a-GaZnO (Ga:Zn = 1:1), O atom (bonded to 2 Ga and 1 Zn; 3.15 Å from the defect) at interstitial H (charge -1; as a hydroxyl; nearest metals Ga at 2.5 Å, Zn at 2.6 Å, Zn at 2.8 Å, Zn at 2.8 Å and Ga at 3.1 Å)
functional: DFT (r2SCAN)
remark: such values missed their lab check; a learned potential made the glass; metals trap two of the electrons; includes a lasting rearrangement of the glass
¹⁷O quadrupolar coupling constant C_Q: 5.70 MHz
η_Q: 0.16